First-principles data

When CH5ClNO3PZn (P21/c) is calculated with HSE06, the calculated minimum direct energy gap is 6.79 eV and the calculated band-gap energy (incl. SOC) is 6.65 eV. When C6H7Br2NO (P21/c) is calculated with HSE06, the calculated minimum direct energy gap is 5.17 eV and the calculated band-gap energy (incl. SOC) is 5.09 eV.